DFT results

r2SCAN+rVV10 predicts that non-polar orthorhombic (Pbcn) Hf0.5Zr0.5O2 with La on 6.25% of the cation sites and Cl on 3.12% of the anion sites (stress-free, one quasi-random Hf15Zr15La2O62Cl2 cell) has an effective coordination number of Cl of 3.6, a mean interatomic distance from Cl to its bonded neighbors of 2.637 angstrom, an effective coordination number of O of 2.9 and a mean interatomic distance from O to its bonded neighbors of 2.106 angstrom.